Computed values

Task: estimate the r2SCAN result for MoTi2Mg (space group No. 123).
Answer: Ti quadrupolar coupling constant CQ (absolute value) 15.1 MHz, frequency of the uppermost Ti NQR line 3.24 MHz, principal component of the electric field gradient at the molybdenum site 7.96 ×10²¹ V/m², electric field gradient asymmetry η at the molybdenum nucleus 0.00, Mo quadrupolar coupling constant CQ (absolute value) 4.24 MHz and frequency of the uppermost Mo NQR line 1.27 MHz

Task: estimate the r2SCAN result for Zr2ScC2 (space group No. 71).
Answer: Zr quadrupolar coupling constant CQ (absolute value) 40.3 MHz, frequency of the uppermost Zr NQR line 11.9 MHz, principal component of the electric field gradient at the carbon site -0.49 ×10²¹ V/m² and electric field gradient asymmetry η at the carbon nucleus 0.98

Task: estimate the r²SCAN+rVV10 result for Ta2SrS6 (space group No. 12).
Answer: Ta quadrupolar coupling constant CQ (absolute value) 850 MHz and frequency of the uppermost Ta NQR line 177 MHz

Q: What does r2SCAN give for IrGdBa3O6 (space group No. 167)?
A: The Gd quadrupolar coupling constant CQ (absolute value) is 1134 MHz, the frequency of the uppermost Gd NQR line is 567 MHz, the principal component of the electric field gradient at the oxygen site is 8.64 ×10²¹ V/m², the electric field gradient asymmetry η at the oxygen nucleus is 0.09, the O quadrupolar coupling constant CQ (absolute value) is 5.35 MHz and the frequency of the uppermost O NQR line is 1.60 MHz.

Task: estimate the r2SCAN result for Be2MgAs2 (space group No. 164).
Answer: Be quadrupolar coupling constant CQ (absolute value) 0.082 MHz, frequency of the uppermost Be NQR line 0.041 MHz, principal component of the electric field gradient at the arsenic site 1.72 ×10²¹ V/m², electric field gradient asymmetry η at the arsenic nucleus 0.00, As quadrupolar coupling constant CQ (absolute value) 12.9 MHz and frequency of the uppermost As NQR line 6.45 MHz

Task: estimate the r2SCAN result for InNiMg (space group No. 11).
Answer: Ni quadrupolar coupling constant CQ (absolute value) 7.31 MHz, frequency of the uppermost Ni NQR line 3.87 MHz, principal component of the electric field gradient at the indium site -19.3 ×10²¹ V/m², electric field gradient asymmetry η at the indium nucleus 0.89, In quadrupolar coupling constant CQ (absolute value) 360 MHz and frequency of the uppermost In NQR line 56.0 MHz

Q: What does r²SCAN+rVV10 give for ZrBa2Se2S2 (space group No. 139)?
A: The Zr quadrupolar coupling constant CQ (absolute value) is 9.74 MHz, the frequency of the uppermost Zr NQR line is 2.92 MHz, the principal component of the electric field gradient at the selenium site is -0.042 ×10²¹ V/m², the electric field gradient asymmetry η at the selenium nucleus is 0.00, the principal component of the electric field gradient at the sulfur site is -0.54 ×10²¹ V/m² and the electric field gradient asymmetry η at the sulfur nucleus is 0.96.

Q: What does r2SCAN give for NiLaCa (space group No. 63)?
A: The La quadrupolar coupling constant CQ (absolute value) is 22.4 MHz, the frequency of the uppermost La NQR line is 4.79 MHz, the principal component of the electric field gradient at the nickel site is 4.79 ×10²¹ V/m², the electric field gradient asymmetry η at the nickel nucleus is 0.61, the Ni quadrupolar coupling constant CQ (absolute value) is 18.8 MHz and the frequency of the uppermost Ni NQR line is 9.95 MHz.

Task: estimate the r2SCAN result for Bi2MnSc6 (space group No. 189).
Answer: Bi quadrupolar coupling constant CQ (absolute value) 43.2 MHz and frequency of the uppermost Bi NQR line 7.20 MHz

Q: What does r²SCAN+rVV10 give for C8H12CuN4O6V2 (space group No. 14)?
A: The V quadrupolar coupling constant CQ (absolute value) is 3.99 MHz and the frequency of the uppermost V NQR line is 0.851 MHz.

Task: estimate the r²SCAN+rVV10 result for NH4Gd(C2O4)2·H2O (space group No. 13).
Answer: Gd quadrupolar coupling constant CQ (absolute value) 120 MHz and frequency of the uppermost Gd NQR line 63.5 MHz

Task: estimate the r2SCAN result for Mn4LaSb12 (space group No. 204).
Answer: Mn quadrupolar coupling constant CQ (absolute value) 2.13 MHz, frequency of the uppermost Mn NQR line 0.598 MHz, principal component of the electric field gradient at the antimony site -17.5 ×10²¹ V/m², electric field gradient asymmetry η at the antimony nucleus 0.50, Sb quadrupolar coupling constant CQ (absolute value) 230 MHz and frequency of the uppermost Sb NQR line 66.0 MHz

Task: estimate the r2SCAN result for InTi2ZrB (space group No. 123).
Answer: Ti quadrupolar coupling constant CQ (absolute value) 75.9 MHz, frequency of the uppermost Ti NQR line 16.3 MHz, principal component of the electric field gradient at the indium site 3.70 ×10²¹ V/m², electric field gradient asymmetry η at the indium nucleus 0.11, In quadrupolar coupling constant CQ (absolute value) 69.0 MHz and frequency of the uppermost In NQR line 11.5 MHz

Task: estimate the r2SCAN result for Ca2AsPO7 (space group No. 8).
Answer: As quadrupolar coupling constant CQ (absolute value) 134 MHz, frequency of the uppermost As NQR line 67.0 MHz, principal component of the electric field gradient at the phosphorus site 5.90 ×10²¹ V/m² and electric field gradient asymmetry η at the phosphorus nucleus 0.09

Q: What does r²SCAN+U give for Pu3BaCs2O12 (space group No. 2)?
A: The Ba quadrupolar coupling constant CQ (absolute value) is 53.3 MHz and the frequency of the uppermost Ba NQR line is 28.4 MHz.

Q: What does r2SCAN give for Ni3CoLa2Ge4 (space group No. 115)?
A: The Co quadrupolar coupling constant CQ (absolute value) is 20.6 MHz and the frequency of the uppermost Co NQR line is 4.41 MHz.

Task: estimate the r2SCAN result for AlTiSc2 (space group No. 123).
Answer: Ti quadrupolar coupling constant CQ (absolute value) 17.0 MHz, frequency of the uppermost Ti NQR line 3.64 MHz, principal component of the electric field gradient at the aluminum site -0.22 ×10²¹ V/m², electric field gradient asymmetry η at the aluminum nucleus 0.00, Al quadrupolar coupling constant CQ (absolute value) 0.769 MHz and frequency of the uppermost Al NQR line 0.231 MHz

Q: What does r2SCAN give for Ca2YSbO6 (space group R-3)?
A: The O quadrupolar coupling constant CQ (absolute value) is 4.29 MHz and the frequency of the uppermost O NQR line is 1.27 MHz.

Q: What does r2SCAN give for Pd9TiLa2 (space group No. 123)?
A: The Ti quadrupolar coupling constant CQ (absolute value) is 5.53 MHz and the frequency of the uppermost Ti NQR line is 1.19 MHz.

Task: estimate the r²SCAN+rVV10 result for ScLaSb2 (space group No. 166).
Answer: Sc quadrupolar coupling constant CQ (absolute value) 0.432 MHz, frequency of the uppermost Sc NQR line 0.093 MHz, principal component of the electric field gradient at the antimony site 0.81 ×10²¹ V/m², electric field gradient asymmetry η at the antimony nucleus 0.00, Sb quadrupolar coupling constant CQ (absolute value) 10.7 MHz and frequency of the uppermost Sb NQR line 3.21 MHz

Q: What does r²SCAN+U give for Ni2CaO4 (space group No. 63)?
A: The Ni quadrupolar coupling constant CQ (absolute value) is 8.25 MHz and the frequency of the uppermost Ni NQR line is 4.19 MHz.

Q: What does r2SCAN give for CoPdAs (space group P4/nmm)?
A: The As quadrupolar coupling constant CQ (absolute value) is 33.7 MHz and the frequency of the uppermost As NQR line is 16.9 MHz.

Task: estimate the r2SCAN result for Zn4CuPdLa2 (space group No. 38).
Answer: Cu quadrupolar coupling constant CQ (absolute value) 40.7 MHz and frequency of the uppermost Cu NQR line 20.4 MHz

Q: What does r2SCAN give for ScCa (space group No. 129)?
A: The Sc quadrupolar coupling constant CQ (absolute value) is 9.41 MHz and the frequency of the uppermost Sc NQR line is 2.02 MHz.